Computed values

Calculations on Ca₂PdPt₃Ga₄ intermetallic (space group P-4m2) with r2SCAN yield an average atomic basin volume of calcium from Bader analysis of 13.6 Å^3, an average atomic basin volume of palladium from Bader analysis of 20.4 Å^3, an average atomic basin volume of platinum from Bader analysis of 26.5 Å^3 and an average atomic basin volume of gallium from Bader analysis of 14.9 Å^3.
With r2SCAN, we obtain for PaSi₂ (protactinium silicide) (space group P6/mmm) an absorptive part of the interband relative permittivity at 0.5 eV of 74, an absorptive part of the interband relative permittivity at 0.75 eV of 64, an absorptive part of the interband relative permittivity at 1 eV of 46, an absorptive part of the interband relative permittivity at 1.25 eV of 33, an absorptive part of the interband relative permittivity at 1.5 eV of 21 and an absorptive part of the interband relative permittivity at 2 eV of 13.